DFT results

HfH(NH)F* → Hf(NH)F* + H* on Hf/N-terminated HfN(100) / harmonic transition-state theory on r2SCAN+rVV10//rev-vdW-DF2 (remark: the same calculation in rev-vdW-DF2 missed its lab check on barriers) / log₁₀ of the forward rate constant k<sub>f</sub> (s⁻¹) at 200 °C: 5.0 / log₁₀ of the forward rate constant k<sub>f</sub> (s⁻¹) at 300 °C: 6.4 / log₁₀ of the forward rate constant k<sub>f</sub> (s⁻¹) at 400 °C: 7.3 / log10 of the reverse reaction rate per site in s⁻¹ at unit coverages and 300 °C: 8.7
the reaction Hacac* → acac* + H* on Ir(100), Hacac: acetylacetone (enol), acac: acetylacetonate / harmonic transition-state theory on r2SCAN+rVV10//rev-vdW-DF2 (remark: the same calculation in rev-vdW-DF2 missed its lab check on barriers) / log₁₀ of the forward rate constant k<sub>f</sub> (s⁻¹) at 200 °C: 5.3 / log₁₀ of the forward rate constant k<sub>f</sub> (s⁻¹) at 300 °C: 6.7 / log₁₀ of the forward rate constant k<sub>f</sub> (s⁻¹) at 400 °C: 7.8 / log10 of the reverse reaction rate per site in s⁻¹ at unit coverages and 300 °C: 3.6 / log10 of the reaction probability per gas-surface collision at 300 °C: 0.0
surface step AlH(N(CH<sub>3</sub>)<sub>2</sub>)* → H* + Al(N(CH<sub>3</sub>)<sub>2</sub>)* on Al-terminated Ni<sub>2</sub>Al<sub>3</sub> (10-11) / harmonic transition-state theory on rev-vdW-DF2 (remark: this method missed its lab check on barriers; an earlier saddle may be higher) / log₁₀ of the forward rate constant k<sub>f</sub> (s⁻¹) at 200 °C: 7.8 / log₁₀ of the forward rate constant k<sub>f</sub> (s⁻¹) at 300 °C: 8.7 / log₁₀ of the forward rate constant k<sub>f</sub> (s⁻¹) at 400 °C: 9.4 / log10 of the reverse reaction rate per site in s⁻¹ at unit coverages and 300 °C: 9.4
reaction RuCp2* → Ru(cyclo[CCHCHCHCH])(Cp)* + H* on Ru(10-15) precovered with 11.8 H per nm², 1.69 nm² cell / harmonic transition-state theory on rev-vdW-DF2 (remark: this method missed its lab check on clean surfaces' barriers; an adsorbate's ring lies on the surface, and has nearly left its metal; may be too fast, as any rise to the separated fragments isn't counted) / log₁₀ of the forward rate constant k<sub>f</sub> (s⁻¹) at 200 °C: 9.0 / log₁₀ of the forward rate constant k<sub>f</sub> (s⁻¹) at 300 °C: 9.8 / log₁₀ of the forward rate constant k<sub>f</sub> (s⁻¹) at 400 °C: 10.3
H elimination from adsorbed cyclo[CH<sub>2</sub>CH<sub>2</sub>CH<sub>2</sub>CH<sub>2</sub>CH] to adsorbed cyclo[CH<sub>2</sub>CH<sub>2</sub>CH<sub>2</sub>CHCH] plus adsorbed H on the Si-terminated Mo<sub>5</sub>Si<sub>3</sub>(110) surface / harmonic transition-state theory on rev-vdW-DF2 (remark: this method missed its lab check on barriers) / log₁₀ of the forward rate constant k<sub>f</sub> (s⁻¹) at 200 °C: 3.9 / log₁₀ of the forward rate constant k<sub>f</sub> (s⁻¹) at 300 °C: 5.4 / log₁₀ of the forward rate constant k<sub>f</sub> (s⁻¹) at 400 °C: 6.5 / log10 of the reverse reaction rate per site in s⁻¹ at unit coverages and 300 °C: 0.1
the reaction Ti(C6H6)2(NH3)* → Ti(C6H6)(NH3)* + C6H6* on N/Ti-terminated TiN(100) / harmonic transition-state theory on RPBE//rev-vdW-DF2 (remark: the path may rise further; only an estimate, as no saddle converged) / log₁₀ of the forward rate constant k<sub>f</sub> (s⁻¹) at 200 °C: 3.4 / log₁₀ of the forward rate constant k<sub>f</sub> (s⁻¹) at 300 °C: 5.0 / log₁₀ of the forward rate constant k<sub>f</sub> (s⁻¹) at 400 °C: 6.1 / log10 of the reverse reaction rate per site in s⁻¹ at unit coverages and 300 °C: 2.1
CH<sub>3</sub>NC(CH<sub>2</sub>)NCH<sub>3</sub>* → CH<sub>3</sub>NCNCH<sub>3</sub>* + CH<sub>2</sub>* on Cl-precovered, Si-terminated CoSi<sub>2</sub>(111) (5.4 Cl/nm²), 1.12 nm² cell / harmonic transition-state theory on rev-vdW-DF2 (remark: this method missed its lab check on clean surfaces' barriers; the surface itself rearranges; the layer rearranges into a lower form than its reference; the layer has a lower arrangement that the search missed; counts from the reactant's rearranged layer; the barrier may be too low, as DFT didn't follow the whole path) / log₁₀ of the forward rate constant k<sub>f</sub> (s⁻¹) at 200 °C: 3.1 / log₁₀ of the forward rate constant k<sub>f</sub> (s⁻¹) at 300 °C: 5.0 / log₁₀ of the forward rate constant k<sub>f</sub> (s⁻¹) at 400 °C: 6.4 / log10 of the reverse reaction rate per site in s⁻¹ at unit coverages and 300 °C: 3.5
reaction chd* → cyclo[CH<sub>2</sub>CHCHCHCHCH]* + H* on Mo(110) precovered with 5.3 I per nm², 1.12 nm² cell, chd: 1,3-cyclohexadiene / harmonic transition-state theory on r2SCAN+rVV10//rev-vdW-DF2 (remark: the same calculation in rev-vdW-DF2 missed its lab check on clean surfaces' barriers; the layer rearranges into a higher form than its reference, and a lower one may exist; may be too fast, as any rise to the separated fragments isn't counted) / log₁₀ of the forward rate constant k<sub>f</sub> (s⁻¹) at 200 °C: 11.9 / log₁₀ of the forward rate constant k<sub>f</sub> (s⁻¹) at 300 °C: 12.2 / log₁₀ of the forward rate constant k<sub>f</sub> (s⁻¹) at 400 °C: 12.4
CH<sub>3</sub>CCHCCH(a) → CH<sub>2</sub>CCHCCH(a) + H(a) on the Al-terminated (100) face of NiAl / harmonic transition-state theory on rev-vdW-DF2 (remark: this method missed its lab check on barriers) / log₁₀ of the forward rate constant k<sub>f</sub> (s⁻¹) at 200 °C: 4.7 / log₁₀ of the forward rate constant k<sub>f</sub> (s⁻¹) at 300 °C: 6.2 / log₁₀ of the forward rate constant k<sub>f</sub> (s⁻¹) at 400 °C: 7.2 / log10 of the reverse reaction rate per site in s⁻¹ at unit coverages and 300 °C: 5.0
surface reaction AlI<sub>3</sub>(a) → AlI<sub>2</sub>(a) + I(a) on the Al termination of θ-CuAl<sub>2</sub>(001) in the presence of preadsorbed Cl (8.2 atoms per nm²), 1.46 nm² cell / harmonic transition-state theory on RPBE//rev-vdW-DF2 (remark: the surface itself rearranges; the layer rearranges into a higher form than its reference, and a lower one may exist; may be too fast, as any rise to the separated fragments isn't counted; the reactant is unbound in this method, so this means little) / log₁₀ of the forward rate constant k<sub>f</sub> (s⁻¹) at 200 °C: 2.1 / log₁₀ of the forward rate constant k<sub>f</sub> (s⁻¹) at 300 °C: 3.9 / log₁₀ of the forward rate constant k<sub>f</sub> (s⁻¹) at 400 °C: 5.3
reaction ZrCp2Cl2* → ZrCpCl2* + (Cp)* on Al-terminated D023-ZrAl3(110) / harmonic transition-state theory on optB88-vdW//rev-vdW-DF2 (remark: the same calculation in rev-vdW-DF2 missed its lab check on barriers; DFT didn't follow the whole path) / log₁₀ of the forward rate constant k<sub>f</sub> (s⁻¹) at 200 °C: 1.7 / log₁₀ of the forward rate constant k<sub>f</sub> (s⁻¹) at 300 °C: 3.8 / log₁₀ of the forward rate constant k<sub>f</sub> (s⁻¹) at 400 °C: 5.3 / log10 of the reverse reaction rate per site in s⁻¹ at unit coverages and 300 °C: -1.0 / log10 of the reaction probability per gas-surface collision at 300 °C: -4.4
the reaction CH2CCHC* → CHCCHC* + H* on Rh(100) / harmonic transition-state theory on rev-vdW-DF2 (remark: this method missed its lab check on barriers) / log₁₀ of the forward rate constant k<sub>f</sub> (s⁻¹) at 200 °C: 11.2 / log₁₀ of the forward rate constant k<sub>f</sub> (s⁻¹) at 300 °C: 11.5 / log₁₀ of the forward rate constant k<sub>f</sub> (s⁻¹) at 400 °C: 11.8 / log10 of the reverse reaction rate per site in s⁻¹ at unit coverages and 300 °C: 7.0
reaction Al(CH3CH(CH2)CH3)Cl* → AlCl* + CH3CH(CH2)CH3* on Al/Cu-terminated η2-CuAl(001) (axes b < c < a) / harmonic transition-state theory on optB88-vdW//rev-vdW-DF2 (remark: the same calculation in rev-vdW-DF2 missed its lab check on barriers; the saddle has no imaginary mode on a rigid slab) / log₁₀ of the forward rate constant k<sub>f</sub> (s⁻¹) at 200 °C: 6.7 / log₁₀ of the forward rate constant k<sub>f</sub> (s⁻¹) at 300 °C: 7.7 / log₁₀ of the forward rate constant k<sub>f</sub> (s⁻¹) at 400 °C: 8.5 / log10 of the reverse reaction rate per site in s⁻¹ at unit coverages and 300 °C: 7.4
HCO* → CH* + O* on Al/Ru-terminated RuAl(110) / harmonic transition-state theory on optB88-vdW//rev-vdW-DF2 (remark: the same calculation in rev-vdW-DF2 missed its lab check on barriers) / log₁₀ of the forward rate constant k<sub>f</sub> (s⁻¹) at 200 °C: 8.2 / log₁₀ of the forward rate constant k<sub>f</sub> (s⁻¹) at 300 °C: 9.0 / log₁₀ of the forward rate constant k<sub>f</sub> (s⁻¹) at 400 °C: 9.6 / log10 of the reverse reaction rate per site in s⁻¹ at unit coverages and 300 °C: 0.9
SiIOCH(CH<sub>3</sub>)<sub>2</sub>* decomposition to SiOCH(CH<sub>3</sub>)<sub>2</sub>* + I* on the Si termination of C49-TiSi<sub>2</sub>(021) in the a < c < b cell setting / harmonic transition-state theory on rev-vdW-DF2 (remark: this method missed its lab check on barriers; the surface itself rearranges; no saddle, as the path falls straight to the products) / log₁₀ of the forward rate constant k<sub>f</sub> (s⁻¹) at 200 °C: 12.6 / log₁₀ of the forward rate constant k<sub>f</sub> (s⁻¹) at 300 °C: 12.7 / log₁₀ of the forward rate constant k<sub>f</sub> (s⁻¹) at 400 °C: 12.7 / log10 of the reverse reaction rate per site in s⁻¹ at unit coverages and 300 °C: 5.7
reaction SiH2I2* → SiH2I* + I* on Si-terminated tetragonal MoSi2(112) precovered with 3.6 (Cp) per nm², 1.65 nm² cell / harmonic transition-state theory on r2SCAN+rVV10//rev-vdW-DF2 (remark: the same calculation in rev-vdW-DF2 missed its lab check on clean surfaces' barriers; the layer rearranges into a higher form than its reference, and a lower one may exist; the search may have missed a lower arrangement of the layer) / log₁₀ of the forward rate constant k<sub>f</sub> (s⁻¹) at 200 °C: 1.1 / log₁₀ of the forward rate constant k<sub>f</sub> (s⁻¹) at 300 °C: 3.1 / log₁₀ of the forward rate constant k<sub>f</sub> (s⁻¹) at 400 °C: 4.4 / log10 of the reverse reaction rate per site in s⁻¹ at unit coverages and 300 °C: 4.0 / log10 of the reactive uptake coefficient at 300 °C, excluding site blocking by the layer: -10.3
dissociation of surface-bound SiH<sub>3</sub>N(C(CH<sub>3</sub>)(NCH<sub>3</sub>))(CH<sub>3</sub>) into surface-bound SiH<sub>2</sub>N(C(CH<sub>3</sub>)(NCH<sub>3</sub>))(CH<sub>3</sub>) and H on Ni/Si-terminated NiSi(010) (axes b < a < c) / harmonic transition-state theory on rev-vdW-DF2 (remark: this method missed its lab check on barriers; it probably has a faster way to split) / log₁₀ of the forward rate constant k<sub>f</sub> (s⁻¹) at 200 °C: 12.2 / log₁₀ of the forward rate constant k<sub>f</sub> (s⁻¹) at 300 °C: 12.2 / log₁₀ of the forward rate constant k<sub>f</sub> (s⁻¹) at 400 °C: 12.3 / log10 of the reverse reaction rate per site in s⁻¹ at unit coverages and 300 °C: 5.2 / log10 of the reaction probability per gas-surface collision at 300 °C: 0.0
reaction Ni(tmeda)Cl2* + Al(CH3)2* → Ni(tmeda)Cl* + Al(CH3)2Cl* on Ni(111), tmeda: tetramethylethylenediamine / harmonic transition-state theory on optB88-vdW//rev-vdW-DF2 (remark: the same calculation in rev-vdW-DF2 missed its lab check on barriers; the path may rise further; only an estimate, as no saddle converged) / base-10 logarithm of the per-site forward rate constant in s⁻¹ at 200 °C and unit coverages: 13.0 / base-10 logarithm of the per-site forward rate constant in s⁻¹ at 300 °C and unit coverages: 13.1 / base-10 logarithm of the per-site forward rate constant in s⁻¹ at 400 °C and unit coverages: 13.1
breakdown of SiF(CH<sub>3</sub>)<sub>2</sub> already adsorbed on platinum (111) into SiFCH<sub>3</sub>* and CH<sub>3</sub>* / harmonic transition-state theory on rev-vdW-DF2 (remark: this method missed its lab check on barriers) / log₁₀ of the forward rate constant k<sub>f</sub> (s⁻¹) at 200 °C: 7.9 / log₁₀ of the forward rate constant k<sub>f</sub> (s⁻¹) at 300 °C: 8.6 / log₁₀ of the forward rate constant k<sub>f</sub> (s⁻¹) at 400 °C: 9.1 / log10 of the reverse reaction rate per site in s⁻¹ at unit coverages and 300 °C: 3.3